Calculated properties

LC-ωPBE-D3(BJ)/SMD//B3LYP-D4 predicts that the aqueous cleavage of the W-O bond of WO2(OH)-OWO2OH (a cluster model of WO3) by Cl⁻ (3 further explicit waters, etchant at 1 mol/L, a path on which the metal first binds the new group) (remark: this method missed its lab check; the change with temperature is unreliable; the metal has fewer neighbors than in many solids, so may react far more easily than its film; the metal may hold too few waters; ωB97M-V's barriers on metals are below measured ones; forms with a further bridge, which can be much lower, were left out) has a log10(k_Eyring/s⁻¹) per bond at 80 °C with 1 mol/L etchant of 6.6.

r2SCAN-D4/SMD//B3LYP-D4 gives the reaction of the HF2⁻ anion with NbO(OH)2–ONbO(OH)2 (model compound for Nb2O5) that cleaves the Nb–O linkage in water (1 M etchant, 3 more waters treated explicitly, bond from the metal to the incoming group forms first) (remark: this method missed its lab check; the change with temperature is unreliable; the metal has fewer neighbors than in many solids, so may react far more easily than its film; the metal may hold too few waters; ωB97M-V's barriers on metals are below measured ones; forms with a further bridge, which can be much lower, were left out) a log10(k_Eyring/s⁻¹) per bond at 80 °C with 1 mol/L etchant of 6.7.

LC-ωPBE-D3(BJ)/SMD//B3LYP-D4 predicts that aqueous-phase Si–Cl scission of Si(OH)3-Cl by the HF2⁻ ion (microsolvated by 3 extra waters, 1 mol/L etchant, associative route) (remark: this method missed its lab check; the change with temperature is unreliable) has a log10(k_Eyring/s⁻¹) per bond at 80 °C with 1 mol/L etchant of 5.7.

PBE0-D3(BJ)/SMD//B3LYP-D4 predicts that Si–N bond cleavage by aqueous HF2⁻ in the silicon nitride cluster model Si(NH2)2F-NHSiH3 (microsolvated by 6 extra waters, 1 mol/L etchant, associative route) (remark: this method missed its lab check; the change with temperature is unreliable; probably overstates the barrier, as another protonated group would leave first; ωB97M-V's Si-N barriers are far below those from measured etch rates) has a log10(k_Eyring/s⁻¹) per bond at 80 °C with 1 mol/L etchant of 5.6.

r2SCAN-D4/SMD//B3LYP-D4 gives Si–O bond cleavage by HF in the low-k organosilicate cluster model Si(CH3)3-OSiH3 in aqueous solution (microsolvated by 3 extra waters, 1 mol/L etchant, associative route) (remark: this method missed its lab check; the change with temperature is unreliable) a log10(k_Eyring/s⁻¹) per bond at 80 °C with 1 mol/L etchant of -3.8.

ωB97M-V/C-PCM//B3LYP-D4 predicts that the SiH2(OH)-Si(SiH3)3 + CH3CO3H reaction (aqueous Si-Si oxidation, cluster model of Si) (with 3 extra water molecules treated explicitly, 1 mol L⁻¹ etchant, oxidation via a multistep mechanism) (remark: this method missed its lab check; the change with temperature is unreliable) has a log10(k_Eyring/s⁻¹) per bond at 80 °C with 1 mol/L etchant of -1.9.

PBE0-D3(BJ)/SMD//B3LYP-D4 gives the aqueous cleavage of the Si-O bond of SiF3-OB(OH)3⁻ (a cluster model of borosilicate glass) by water (helped by H3PO4) (3 further explicit waters, etchant at 1 mol/L, associative path) (remark: this method missed its lab check; the change with temperature is unreliable) a log10(k_Eyring/s⁻¹) per bond at 80 °C with 1 mol/L etchant of 7.2 and a log10(k_Eyring/s⁻¹) per bond at 160 °C with 1 mol/L etchant of 6.1.

LC-ωPBE-D3(BJ)/SMD//B3LYP-D4 gives the reaction of the OH⁻ anion with Ge(OH)3–OGeH3 (model compound for GeO2) that cleaves the Ge–O linkage in water (microsolvated by 3 extra waters, 1 mol/L etchant, associative route) (remark: this method missed its lab check; the change with temperature is unreliable) a log10(k_Eyring/s⁻¹) per bond at 80 °C with 1 mol/L etchant of 5.5.

r2SCAN-D4/SMD//B3LYP-D4 predicts that Si–O scission in Si(OH)3-OH by HF(aq) (microsolvated by 2 extra waters, 1 mol/L etchant, associative route) (remark: this method missed its lab check; the change with temperature is unreliable) has a log10(k_Eyring/s⁻¹) per bond at 80 °C with 1 mol/L etchant of 3.0.

DLPNO-CCSD(T)/CBS//B3LYP-D4 plus ωB97M-V/SMD solvation predicts that water-induced Si–Si bond scission in the SiH2(OH)-SiH2SiH3 cluster model of silicon in aqueous solution (microsolvated by 3 additional waters, in pure water, direct adduct-free channel) (remark: this method missed its lab check; the change with temperature is unreliable) has a log10 k (Eyring, per bond, k in s⁻¹, 80 °C, pure water) of -4.1 and a log10 k (Eyring, per bond, k in s⁻¹, 160 °C, pure water) of -2.4.

PBE0-D3(BJ)/SMD//B3LYP-D4 predicts that HF-induced splitting of Si(NH2)3-NHCH3 (SiCN model cluster) at its Si–N bond with H3O⁺ as co-reactant under aqueous conditions (3 additional explicit water molecules, 1 M preassociated etchant, associative pathway) (remark: this method missed its lab check; the change with temperature is unreliable; probably overstates the barrier, as another protonated group would leave first; ωB97M-V's Si-N barriers are far below those from measured etch rates) has a log10 of the per-bond transition state theory rate in s⁻¹ at 80 °C with 1 M preformed etchant complex of 6.2.

PBE0-D3(BJ)/SMD//B3LYP-D4 predicts that Si-H bond oxidation by aqueous peracetic acid (Si cluster model SiH2(SiH3)-H) (with 3 extra water molecules treated explicitly, 1 mol L⁻¹ etchant, oxidation via a multistep mechanism) (remark: this method missed its lab check; the change with temperature is unreliable) has a log10(k_Eyring/s⁻¹) per bond at 80 °C with 1 mol/L etchant of -7.1.

LC-ωPBE-D3(BJ)/SMD//B3LYP-D4 gives the aqueous cleavage of the Ge-Ge bond of Ge(GeH3)2(OH)-GeH3 (a cluster model of germanium) by HF2⁻ (3 further explicit waters, etchant at 1 mol/L, direct path with no adduct) (remark: this method missed its lab check; the change with temperature is unreliable; ωB97M-V's barriers for Ge and SiGe are far above those from measured etch rates) a log10(k_Eyring/s⁻¹) per bond at 80 °C with 1 mol/L etchant of -10.5.

PBE0-D3(BJ)/SMD//B3LYP-D4 predicts that the aqueous cleavage of the Ti-N bond of Ti(OH)3-NHTi(OH)3 (a cluster model of the oxidised surface of a nitride of Ti) by oxalic acid (1 M etchant, 3 more waters treated explicitly, bond from the metal to the incoming group forms first) (remark: this method missed its lab check; the change with temperature is unreliable; rough, as its top isn't a saddle; the metal has fewer neighbors than in many solids, so may react far more easily than its film; the metal may hold too few waters; ωB97M-V's barriers on metals are below measured ones; forms with a further bridge, which can be much lower, were left out) has a log10(k_Eyring/s⁻¹) per bond at 80 °C with 1 mol/L etchant of 3.8.

PBE0-D3(BJ)/SMD//B3LYP-D4 gives Ti–O bond cleavage in Ti(OH)2F-OTi(OH)3 (a cluster model of TiO2) by F⁻ in aqueous solution (1 M etchant, 3 more waters treated explicitly, bond from the metal to the incoming group forms first) (remark: this method missed its lab check; the change with temperature is unreliable; the metal has fewer neighbors than in many solids, so may react far more easily than its film; the metal may hold too few waters; ωB97M-V's barriers on metals are below measured ones; forms with a further bridge, which can be much lower, were left out) a log10(k_Eyring/s⁻¹) per bond at 80 °C with 1 mol/L etchant of 6.6.

LC-ωPBE-D3(BJ)/SMD//B3LYP-D4 gives F⁻-induced Si–N bond scission in Si(NH2)3-NHSiF3 (a cluster representing silicon nitride) in water (microsolvated by 3 extra waters, 1 mol/L etchant, associative route) (remark: this method missed its lab check; the change with temperature is unreliable; ωB97M-V's Si-N barriers are far below those from measured etch rates) a log10(k_Eyring/s⁻¹) per bond at 80 °C with 1 mol/L etchant of -2.3.

LC-ωPBE-D3(BJ)/SMD//B3LYP-D4 gives H3O⁺-assisted hydrolysis of SiF3–CH3 (a cluster mimicking low-k organosilica) at the Si–C bond in water (no further explicit waters, etchant at 1 mol/L, direct path with no adduct) (remark: this method missed its lab check; the change with temperature is unreliable; with so few waters the separated reactants lie too high, so the etchant seems too reactive) a log10(k_Eyring/s⁻¹) per bond at 80 °C with 1 mol/L etchant of -15.8 and a log10(k_Eyring/s⁻¹) per bond at 160 °C with 1 mol/L etchant of -11.6.

r2SCAN-D4/SMD//B3LYP-D4 predicts that the V-O hydrolysis step in acidic wet etching of V2O5 (modeled by the VO(OH)2-OVO(OH)2 cluster) with aqueous H3O⁺ (3 additional explicit water molecules, 1 M etchant, hydrolysis) (remark: this method missed its lab check; the change with temperature is unreliable; probably too high, as the hydronium must stay beside the bond; the metal has fewer neighbors than in many solids, so may react far more easily than its film; the metal may hold too few waters; ωB97M-V's barriers on metals are below measured ones; forms with a further bridge, which can be much lower, were left out) has a log10(k_Eyring/s⁻¹) per bond at 80 °C with 1 mol/L etchant of 0.2 and a log10(k_Eyring/s⁻¹) per bond at 160 °C with 1 mol/L etchant of 0.6.

DLPNO-CCSD(T)/CBS//B3LYP-D4 plus ωB97M-V/SMD solvation predicts that the silicon nitride wet-etch step in which H2O cleaves the Si-N bond of the model cluster SiF3-N(SiH3)2 in aqueous solution (associative reaction in pure water with 3 more waters included explicitly) (remark: this method missed its lab check; the change with temperature is unreliable; ωB97M-V's Si-N barriers are far below those from measured etch rates) has a log10 k (Eyring, per bond, k in s⁻¹, 80 °C, pure water) of 4.5 and a log10 k (Eyring, per bond, k in s⁻¹, 160 °C, pure water) of 4.3.

ωB97M-V/C-PCM//B3LYP-D4 predicts that the aqueous SiH2F-H + H2O reaction (Si-H cleavage) (associative reaction in pure water with 3 more waters included explicitly) (remark: this method missed its lab check; the change with temperature is unreliable) has a log10 k (Eyring, per bond, k in s⁻¹, 80 °C, pure water) of 0.1 and a log10 k (Eyring, per bond, k in s⁻¹, 160 °C, pure water) of 1.3.

LC-ωPBE-D3(BJ)/SMD//B3LYP-D4 gives the aqueous cleavage of the Si-Cl bond of Si(SiH3)3-Cl (a cluster model of silicon after a halogen's etch) by HO2⁻ (keeping its O-O bond) (microsolvated by 3 extra waters, 1 mol/L etchant, associative route) (remark: this method missed its lab check; the change with temperature is unreliable; rough, as its top isn't a saddle) a log10(k_Eyring/s⁻¹) per bond at 80 °C with 1 mol/L etchant of 5.4.

LC-ωPBE-D3(BJ)/SMD//B3LYP-D4 gives HF2⁻ attack in aqueous solution that breaks the Si–Si bond of SiH-Si below the dimer of a nine-atom Si(100) cluster passivated with hydrogen (direct mechanism with no adduct intermediate, 3 additional explicit waters, etchant concentration 1 mol/L) (remark: this method missed its lab check; the change with temperature is unreliable; a lower path may exist) a log10(k_Eyring/s⁻¹) per bond at 80 °C with 1 mol/L etchant of -8.8.

r2SCAN-D4/SMD//B3LYP-D4 predicts that the wet-etch reaction in which aqueous OH⁻ breaks the Si-Si bond of silicon modeled as a Si(OH)3-SiH3 cluster (no further explicit waters, etchant at 1 mol/L, associative path) (remark: this method missed its lab check; the change with temperature is unreliable; with so few waters the separated reactants lie too high, so the etchant seems too reactive) has a log10(k_Eyring/s⁻¹) per bond at 80 °C with 1 mol/L etchant of 4.1.

LC-ωPBE-D3(BJ)/SMD//B3LYP-D4 predicts that the aqueous cleavage of the In-P bond of InCl2(H2O)-PH2 (a cluster model of InP) by acid hydrolysis with H3O⁺ (3 further explicit waters, etchant at 1 mol/L, hydrolysis) (remark: this method missed its lab check; the change with temperature is unreliable; the metal has fewer neighbors than in many solids, so may react far more easily than its film; the metal may hold too few waters; ωB97M-V's barriers on metals are below measured ones) has a log10(k_Eyring/s⁻¹) per bond at 80 °C with 1 mol/L etchant of 1.8 and a log10(k_Eyring/s⁻¹) per bond at 160 °C with 1 mol/L etchant of 1.9.

LC-ωPBE-D3(BJ)/SMD//B3LYP-D4 gives Ge–H cleavage of GeH(GeH3)2-H by OH⁻ (germanium cluster model, aqueous) (direct mechanism with no adduct intermediate, 4 additional explicit waters, etchant concentration 1 mol/L) (remark: this method missed its lab check; the change with temperature is unreliable; ωB97M-V's barriers for Ge and SiGe are far above those from measured etch rates) a log10(k_Eyring/s⁻¹) per bond at 80 °C with 1 mol/L etchant of -6.9.

PBE0-D3(BJ)/SMD//B3LYP-D4 gives the aqueous etch step in which the Si-O bond of the Ga-silicate cluster Si(OH)3-OGa(OH)2(H2O) is acid-hydrolyzed with H3O⁺ (microsolvated by 3 extra waters, 1 mol/L etchant, associative route) (remark: this method missed its lab check; the change with temperature is unreliable; the metal has fewer neighbors than in many solids, so may react far more easily than its film; the metal may hold too few waters; forms with a further bridge, which can be much lower, were left out) a log10(k_Eyring/s⁻¹) per bond at 80 °C with 1 mol/L etchant of 3.4 and a log10(k_Eyring/s⁻¹) per bond at 160 °C with 1 mol/L etchant of 2.9.

ωB97M-V/C-PCM//B3LYP-D4 predicts that the aqueous cleavage of the Si-O bond of Si(OSiH3)2(OCH3)-OSiH3 (a cluster model of SiO2) by water (helped by H3PO4) (3 further explicit waters, etchant at 1 mol/L, associative path) (remark: this method missed its lab check; the change with temperature is unreliable) has a log10(k_Eyring/s⁻¹) per bond at 80 °C with 1 mol/L etchant of -7.3 and a log10(k_Eyring/s⁻¹) per bond at 160 °C with 1 mol/L etchant of -5.8.

DLPNO-CCSD(T)/CBS//B3LYP-D4 plus ωB97M-V/SMD solvation gives the Si-O hydrolysis step in acidic wet etching of SiO2 (modeled by the Si(OH)3-OSiH3 cluster) with aqueous H3O⁺ (1 further explicit water, etchant at 1 mol/L, associative path) (remark: this method missed its lab check; the change with temperature is unreliable; with so few waters the separated reactants lie too high, so the etchant seems too reactive) a log10(k_Eyring/s⁻¹) per bond at 80 °C with 1 mol/L etchant of -0.1 and a log10(k_Eyring/s⁻¹) per bond at 160 °C with 1 mol/L etchant of 0.9.

ωB97M-V/C-PCM//B3LYP-D4 predicts that the aqueous cleavage of the Si-Br bond of SiH(SiH3)2-Br (a cluster model of silicon after a halogen's etch) by HF2⁻ (3 further explicit waters, etchant at 1 mol/L, associative path) (remark: this method missed its lab check; the change with temperature is unreliable) has a log10(k_Eyring/s⁻¹) per bond at 80 °C with 1 mol/L etchant of 1.9.

ωB97M-V/C-PCM//B3LYP-D4 predicts that Si–N bond cleavage by aqueous H2F3⁻ in the silicon nitride cluster model Si(OH)3-NH2 (microsolvated by 3 extra waters, 1 mol/L etchant, associative route) (remark: this method missed its lab check; the change with temperature is unreliable; ωB97M-V's Si-N barriers are far below those from measured etch rates) has a log10(k_Eyring/s⁻¹) per bond at 80 °C with 1 mol/L etchant of 7.9.

ωB97M-V/C-PCM//B3LYP-D4 predicts that the aqueous cleavage of the Si-N bond of Si(NH2)3-NH2 (a cluster model of silicon nitride) by HO2⁻ (keeping its O-O bond) (3 further explicit waters, etchant at 1 mol/L, associative path) (remark: this method missed its lab check; the change with temperature is unreliable; ωB97M-V's Si-N barriers are far below those from measured etch rates) has a log10(k_Eyring/s⁻¹) per bond at 80 °C with 1 mol/L etchant of 2.1.

ωB97M-V/C-PCM//B3LYP-D4 predicts that Si–N bond cleavage by aqueous H2PO4⁻ in the silicon nitride cluster model Si(NH2)3-NH2 (microsolvated by 3 extra waters, 1 mol/L etchant, associative route) (remark: this method missed its lab check; the change with temperature is unreliable; ωB97M-V's Si-N barriers are far below those from measured etch rates) has a log10(k_Eyring/s⁻¹) per bond at 80 °C with 1 mol/L etchant of 4.4 and a log10(k_Eyring/s⁻¹) per bond at 160 °C with 1 mol/L etchant of 4.2.